Computed values

Calculations on HfZrMoAu in F-43m with BEEF-vdW yield a bulk modulus B of 150 GPa.